DFT results

formula  space group  system  functional  remark  surface energy [J m⁻²]
CdZn₂O₃ (110) surface  I4/mmm  6.7 Å film  MACE-MPA-0 (machine-learned potential)  -  0.42
ScAg₂Zn (010) surface  Cmcm  10.2 Å film  SG4  doubtful: it includes the strain energy of another functional's geometry  1.14
Ti2Ag3  P4/nmm  (100) surface, 10.0 Å film  GGA-PBEsol  -  1.83
CuCrS₂ (11-20) surface  R3m  6.9 Å film  r²SCAN  doubtful: it includes the strain energy of another functional's geometry  0.77